{"compound": "PbN3Cl", "space_group": "P21/m, no. 11", "method": "GGA-PBEsol", "transverse sound velocity v_t of the polycrystalline aggregate [km s⁻¹]": 1.922, "elastic Debye temperature θ_D [K]": 250.6}
{"compound": "Be4CdTe5", "space_group": "I-4m2", "method": "GGA-PBEsol", "transverse sound velocity v_t of the polycrystalline aggregate [km s⁻¹]": 2.412, "elastic Debye temperature θ_D [K]": 275.9}
{"compound": "Hf2SnGeO8", "space_group": "Cmmm, no. 65", "system": "same cell size and shape as Hf2TiGeO8", "method": "GGA-PBEsol", "transverse sound velocity v_t of the polycrystalline aggregate [km s⁻¹]": 3.492, "elastic Debye temperature θ_D [K]": 521.9}
{"compound": "NaLiPb2S3", "space_group": "Cm, no. 8", "method": "r²SCAN", "transverse sound velocity v_t of the polycrystalline aggregate [km s⁻¹]": 1.766, "elastic Debye temperature θ_D [K]": 196.4}